MnAu5Cu6 (space group Immm, orthorhombic) / SevenNet-0 (machine-learned potential) / bulk modulus B_0: 129 GPa
(010)-oriented Ca3Cu2O5 surface (space group Immm, orthorhombic), 3.8 Å thick film / WC / E_vac − E_VBM: 3.95 eV
Sc2Co3Pt (space group R-3m, rhombohedral), Pt_Co[0], 24-atom cell, μ_i = μ_i(pure element) / DFT (PBEsol) / defect formation energy: -0.79 eV
Ba2Rh2Zn (space group R-3m), (11-20) surface, 6.7 Å film / GAM (remark: doubtful: it includes the strain energy of another functional's geometry) / surface formation energy: 0.51 J m⁻²
PdGa3, (100) film, about 8 Å thick, with Si for the outermost Ga / HSE06 hybrid DFT / theoretical band gap: 0.00 eV
SnGeTe3 (space group Ima2, orthorhombic) / HSE06 hybrid DFT / theoretical band gap: 0.00 eV
TiIr2Al8 (space group Immm, orthorhombic) / HSE06 hybrid DFT / Hill shear modulus: 96.79 GPa / Hill-averaged Young's modulus: 236.8 GPa / Poisson's ratio (Voigt–Reuss–Hill average): 0.224
MgBe2Zn2S5 (space group R3m), (11-20) surface, 5.5 Å film / r2SCAN+D3(BJ) (remark: doubtful: it includes the strain energy of another functional's geometry) / surface formation energy: 0.69 J m⁻²